Simulation summary

When HfSnSe2S2 (P1) is calculated with GGA-PBEsol, the mean distance from Se to its 3 nearest neighbours is 2.695 Å.
We ran r²SCAN+D3(BJ) on Nb2W2S5Te2Se (Pm) and found that its mean distance from Se to its 3 nearest neighbours is 2.590 Å and its mean distance from Te to its 3 nearest neighbours is 2.775 Å.
We ran PBE+D3(BJ) on Ga4Se2STe3 (Cm, no. 8) and found that its mean distance from Se to its 3 nearest neighbours is 2.658 Å and its mean distance from S to its 3 nearest neighbours is 2.418 Å.
We ran r²SCAN+D3(BJ) on Hf2ZrSTe3Se2 (Cm, no. 8) and found that its mean distance from Se to its 3 nearest neighbours is 2.674 Å and its mean distance from Te to its 3 nearest neighbours is 2.884 Å.
We ran GGA-PBEsol on PbCd5SeS4Te (Cm, no. 8) and found that its mean distance from Se to its 3 nearest neighbours is 2.622 Å and its mean distance from S to its 3 nearest neighbours is 2.567 Å.
We ran rev-vdW-DF2 on WMo3SeSTe6 (Pm, no. 6) and found that its mean distance from Se to its 3 nearest neighbours is 2.551 Å and its mean distance from S to its 3 nearest neighbours is 2.433 Å.
When WMoSTeSe2 (Pm, no. 6) is calculated with PBE+D3(BJ), the mean distance from Se to its 3 nearest neighbours is 2.536 Å and the mean distance from Te to its 3 nearest neighbours is 2.711 Å.
We ran GGA-PBEsol on ordered Sb2Se1.5Te1.5 (C2/m, no. 12) and found that its mean distance from Se to its 3 nearest neighbours is 2.868 Å.
When Bi2SeSI2 (Pmc21) is calculated with r²SCAN, the mean distance from Se to its 3 nearest neighbours is 2.815 Å.
When ordered InSe0.75S0.25 (Pm, no. 6) is calculated with PBE+D3(BJ), the mean distance from Se to its 3 nearest neighbours is 2.654 Å.
When Bi2Sb6SeS5Te6 (Pm, no. 6) is calculated with PBE+D3(BJ), the mean distance from Se to its 3 nearest neighbours is 2.857 Å and the mean distance from S to its 3 nearest neighbours is 2.784 Å.
When GaAlSe3 (Cm, no. 8) is calculated with GGA-PBEsol, the mean distance from Se to its 3 nearest neighbours is 2.505 Å.
When WMo3Se4S2Te2 (Pm, no. 6) is calculated with PBE+D3(BJ), the mean distance from Se to its 3 nearest neighbours is 2.535 Å and the mean distance from S to its 3 nearest neighbours is 2.408 Å.
When In6Se5S (Cm, no. 8) is calculated with PBE+D3(BJ), the mean distance from Se to its 3 nearest neighbours is 2.707 Å.
We ran rev-vdW-DF2 on Sn2Ge2TeSe3 (Pm, no. 6) and found that its mean distance from Se to its 3 nearest neighbours is 2.747 Å and its mean distance from Te to its 3 nearest neighbours is 2.798 Å.
We ran rev-vdW-DF2 on Sn2Ge2SeS2Te (Pm, no. 6) and found that its mean distance from Se to its 3 nearest neighbours is 2.685 Å and its mean distance from S to its 3 nearest neighbours is 2.579 Å.
We ran PBE+D3(BJ) on W2Mo2S2Te5Se (Pm) and found that its mean distance from Se to its 3 nearest neighbours is 2.528 Å and its mean distance from Te to its 3 nearest neighbours is 2.719 Å.
We ran r²SCAN+D3(BJ) on HfPt2Se2S3Te (Cm, no. 8) and found that its mean distance from Se to its 3 nearest neighbours is 2.543 Å and its mean distance from S to its 3 nearest neighbours is 2.443 Å.
When WMo3Se2Te6 (Pm) is calculated with rev-vdW-DF2, the mean distance from Se to its 3 nearest neighbours is 2.556 Å.
When ZrSn3Se2S6 (C2/m, no. 12) is calculated with r²SCAN+D3(BJ), the mean distance from Se to its 3 nearest neighbours is 2.692 Å and the mean distance from S to its 3 nearest neighbours is 2.582 Å.
When Sn2Ge6Se7S (Cm, no. 8) is calculated with rev-vdW-DF2, the mean distance from Se to its 3 nearest neighbours is 2.667 Å and the mean distance from S to its 3 nearest neighbours is 2.476 Å.
We ran PBE+D3(BJ) on Bi2Sb2SSe5 (C2/m, no. 12) and found that its mean distance from Se to its 3 nearest neighbours is 2.860 Å.
When ZrSe2 (P2_1/c, no. 14) is calculated with r²SCAN, the mean distance from Se to its 3 nearest neighbours is 2.742 Å.
When Bi2Sb2Se3STe2 (Pm, no. 6) is calculated with PBE+D3(BJ), the mean distance from Se to its 3 nearest neighbours is 2.847 Å and the mean distance from S to its 3 nearest neighbours is 2.720 Å.
We ran PBE+D3(BJ) on In6Te3Se2S (Cm, no. 8) and found that its mean distance from Se to its 3 nearest neighbours is 2.727 Å and its mean distance from Te to its 3 nearest neighbours is 2.884 Å.
We ran rev-vdW-DF2 on Sn2Ge2Te3Se (Pm, no. 6) and found that its mean distance from Se to its 3 nearest neighbours is 2.635 Å and its mean distance from Te to its 3 nearest neighbours is 2.936 Å.
When W3MoS4Te3Se (Pm) is calculated with r²SCAN+D3(BJ), the mean distance from Se to its 3 nearest neighbours is 2.529 Å and the mean distance from Te to its 3 nearest neighbours is 2.706 Å.
When Hf2Sn2S3Se5 (Pm) is calculated with r²SCAN+D3(BJ), the mean distance from Se to its 3 nearest neighbours is 2.687 Å.
We ran rev-vdW-DF2 on Bi2Sb6SeS11 (Pm, no. 6) and found that its mean distance from Se to its 3 nearest neighbours is 2.810 Å and its mean distance from S to its 3 nearest neighbours is 2.765 Å.
When Sn3Ge6Se2S4Te3 (Cm) is calculated with GGA-PBE, the mean distance from Se to its 3 nearest neighbours is 2.824 Å and the mean distance from S to its 3 nearest neighbours is 2.661 Å.